AgPdRb2F6 (I4/mmm) was studied in WC, where its average DOS within approximately ±0.4 eV of the Fermi level equals 0.281 states/eV per atom.